DFT results

r²SCAN predicts that BaF<sub>2</sub> (barium difluoride) (Fm-3m) (fluorite structure, uniaxial tension along [110], all other stress components relaxed) (remark: past the first instability in r2SCAN) has a bond distance r_Ba–F (bond with the largest elongation, ε<sub>tensile</sub> = 32.5%) of 3.248 Å.